tetragonal BaCdPt (space group P4/nmm, tetragonal), -1.2% biaxial strain parallel to (001) | r²SCAN | lattice strain perpendicular to the (001) planes 1.600 %